First-principles data

Compound  Case  Method  Remark  Result
non-crystalline SiCN hydrogenated to 39 at.% H (cell formula Si36N22C28H54)  reaction Si-CH3 + HBr → Si-Br + CH4 of one molecule with one Si-CH3 bond, at one 1.87 Å bond picked as typical, with the attacked Si bonded to 1 H and 3 C, and the leaving C to 3 H and 1 Si at angles of 105°, 113° and 114° to the bond, with the molecule beside it, before it reacts  r2SCAN+rVV10  the glass is a bond-switching model  Bader charge on the attacked Si atom 2.74 e; Bader effective charge of the departing C atom -0.71 e; q_Bader(Br of the molecule) -0.12 e; QTAIM charge of the transferred H atom 0.14 e
OSG (SiCOH) with two methyl groups per three Si atoms (modeled as Si27C18O45H54)  reaction Si-O + H2 → Si-H + H-O of one molecule with one Si-O bond, in the activated complex formed at one typical bond 1.64 Å long, with 3 O and 1 C around the attacked silicon and 2 Si around the outgoing oxygen at 138° to the bond  r2SCAN+rVV10  the glass is a bond-switching model  Bader charge on the attacked Si atom 3.08 e; Bader effective charge of the departing O atom -1.55 e; net Bader charge on the reacting molecule's attacking H -0.62 e; QTAIM charge of the transferred H atom 0.58 e